| compound | space group | theory | shear modulus (Hill average) [GPa] | Young's modulus (Hill average) [GPa] | elastic constant C11 [GPa] | elastic constant C12 [GPa] | elastic constant C13 [GPa] | elastic constant C33 [GPa] |
|---|---|---|---|---|---|---|---|---|
| InGa₃Al₂Sb₆ | P3m1, no. 156 | SevenNet-0 (machine-learned potential) | 15.09 | 40.46 | 62.90 | 32.35 | 30.91 | 66.67 |